1. Ag4PtAu (space group P-3m1), (3+3) SL: PBEsol mean density of states in a window of roughly ±0.4 eV centred on E_F 0.310 states/eV per atom
2. V2InC (space group P6_3/mmc): vdW-DF mean density of states in a window of roughly ±0.4 eV centred on E_F 0.702 states/eV per atom